{"compound": "pristine W(110)", "system": "reaction CoCp(CO)2 → Co(C5H5)(CO)* + CO* (CoCp(CO)2 = dicarbonyl(cyclopentadienyl)cobalt), 1.13 nm² supercell", "method": "optB88-vdW//r²SCAN+rVV10", "remark": "not checked against measurements", "ΔE, separated reactants → adsorbed products, annealed surface [eV]": -4.57}
{"compound": "amorphous Al2O3 with 7.2×10¹⁴ OH/cm²", "system": "reaction O-H* + SiHCl3 → O-SiCl3* + H2, 1.11 nm² supercell", "method": "optB88-vdW//r²SCAN+rVV10", "remark": "not checked against measurements; one patch of a glass that a learned potential made; other bonds change too; the slab has a lower form", "reaction energy to the adsorbed products, relative to the separated reactants [eV]": -1.44, "ΔE, separated reactants → separated products [eV]": -1.40, "desorption energy E_des of the gas-phase product [eV]": 0.04}
{"compound": "pristine Cu(111)", "system": "reaction [C4H9S]* + MoCl5 → Cl* + [C4H9S]MoCl4 at a full inhibitor layer of butanethiol (bound by BuSH → C4H9S* + ½ H2; 6.1 per nm²), 1.48 nm² supercell", "method": "r²SCAN+rVV10", "remark": "not checked against measurements; the separated products may be too high", "ΔE, separated reactants → separated products [eV]": 0.32}
{"compound": "elementary step SiHN(CH3)2* → SiN(CH3)2* + H* over the silicon-terminated (021) facet of C49-phase TiSi2 (axis convention a < c < b)", "method": "RPBE//rev-vdW-DF2", "remark": "not checked against measurements", "reaction energy E_rxn, non-interacting separate adsorbates [eV]": -0.50}
{"compound": "pristine Co(0001)", "system": "reaction Ta(NMe2)5 → C10H29N5Ta* + H* (by C-H scission; Ta(NMe2)5 = pentakis(dimethylamido)tantalum), 0.84 nm² supercell", "method": "optB88-vdW//r²SCAN+rVV10", "remark": "not checked against measurements", "ΔE, separated reactants → adsorbed products, annealed surface [eV]": -1.56}
{"compound": "TiO2 with an amorphous structure", "system": "reaction Ti-O + NH3 → Ti-NH2 + H-O of one molecule with one Ti-O bond, for cleavage of one 1.78 Å bond selected for a low transition-state energy, where the attacked Ti has 5 O neighbors and the departing O has 2 Ti neighbors, with an Ti–O–Ti angle of 131°", "method": "r²SCAN on r²SCAN+rVV10 geometries", "remark": "the same calculation in r2SCAN+rVV10 missed its lab check on reaction energies; a learned potential made the glass; other bonds change too; the search is unsure in glasses with a metal; the attacked bond doesn't fully break", "ΔE_rxn (vs. free molecule + empty glass, negative = favourable) [eV]": 0.18}
{"compound": "breakdown of Rh(C2H5)F2 already adsorbed on Al/Rh-terminated RhAl(110) into RhF2* and C2H5*", "method": "rev-vdW-DF2", "remark": "this method puts whole depositions too far uphill", "reaction energy E_rxn, non-interacting separate adsorbates [eV]": 0.42}
{"compound": "bare Ru(0001)", "system": "reaction Ru(dmbd)(CO)3 → Ru(dmbd)(CO)2* + CO* (Ru(dmbd)(CO)3 = tricarbonyl(2,3-dimethylbutadiene)ruthenium) at a full inhibitor layer of pyridine (bound by pyridine → pyridine*; 2.5 per nm²), 1.57 nm² cell", "method": "rev-vdW-DF2//r²SCAN+rVV10", "remark": "not checked against measurements; other bonds change too; the inhibitors move aside, over an unknown barrier", "reaction energy to the adsorbed products, relative to the separated reactants [eV]": -2.41}
{"compound": "hydroxylated (101) face of α-cristobalite (SiO2) bearing 4.9 Q³ silanols per nm²", "system": "etch step (*O)3Hf(OH) + HCl(g) → (*O)3HfCl + H2O(g) (HCl replacing OH; Hf in place of the reacting Si atom), 1.63 nm² surface cell", "method": "HSE06-D3(BJ)//r²SCAN+rVV10 with a ωB97M-V cluster correction", "remark": "not checked against measurements", "E(separated products) − E(separated reactants) [eV]": -0.41, "reaction energy before product desorption (relative to isolated reactants) [eV]": -1.00, "desorption energy E_des of the volatile product [eV]": 0.59}
{"compound": "splitting of RhH(PF3)4* into co-products RhH(PF3)3* and PF3* on the (111) face of rhodium", "method": "optB88-vdW//rev-vdW-DF2", "remark": "this method puts whole depositions too far uphill; an adsorbed state has a lower form, perhaps behind a barrier", "reaction energy E_rxn, non-interacting separate adsorbates [eV]": -2.44}
{"compound": "dimerized Si0.5Ge0.5(100)-(2×1) with all dimer atoms singly capped by hydrogen", "system": "etch step (*Ge)(*GeH)(*Si)SiH + H(g) → (*Ge)(*GeH)SiH2 + *Si• (H• breaking the Si-Si back bond), at a site with one Si that starts bonded to H at 1.49, Si at 2.36, Ge at 2.40 and Ge at 2.45 Å, whose 2.36 Å bond breaks, 1.22 nm² cell", "method": "r²SCAN+rVV10", "remark": "not checked against measurements; one random arrangement of the alloy", "ΔE (separated reactants → product) [eV]": -1.03}
{"compound": "reaction MoCp2* + H* → Mo(Cp)* + CpH* on Mo/Si-terminated tetragonal MoSi2(110)", "method": "r²SCAN+rVV10//rev-vdW-DF2", "remark": "this method puts whole depositions too far uphill", "reaction energy E_rxn, non-interacting separate adsorbates [eV]": -0.43}
{"compound": "N-transfer step from adsorbed NBN to the Mo(321) surface, NBN* → BN* + N*", "method": "rev-vdW-DF2", "remark": "not checked against measurements", "reaction energy E_rxn, non-interacting separate adsorbates [eV]": -0.12}
{"compound": "elementary step HCHO* → CH2* + O* on the Ni-terminated (100) surface of δ-Ni2Si (axes b < a < c)", "method": "r²SCAN+rVV10//rev-vdW-DF2", "remark": "not checked against measurements", "reaction energy E_rxn, non-interacting separate adsorbates [eV]": -0.64}
{"compound": "breakdown of Al(CH3)3 already adsorbed on Al/Ni-terminated NiAl(110) into Al(CH3)2* and CH3*", "method": "r²SCAN+rVV10//rev-vdW-DF2", "remark": "this method puts whole depositions too far uphill", "reaction energy E_rxn, non-interacting separate adsorbates [eV]": -0.26}
{"compound": "(001)-oriented Si with an otherwise H-saturated 2×1 surface reconstruction", "system": "reaction SnCl2(g) → SnCl2* (addition to dangling bonds; the Sn atom bridges the two sites) at the two atoms of one dimer (bare Si and bare Si), 2.36 nm² supercell", "method": "RPBE//r²SCAN+rVV10", "remark": "not checked against measurements", "product energy relative to the isolated reactants [eV]": -0.68}
{"compound": "MoO2Cl2 + SiH3 → MoO2Cl + SiH3Cl reaction with all species adsorbed on Si-terminated Mo3Si(110)", "method": "rev-vdW-DF2", "remark": "this method puts whole depositions too far uphill", "reaction energy E_rxn, non-interacting separate adsorbates [eV]": -0.21}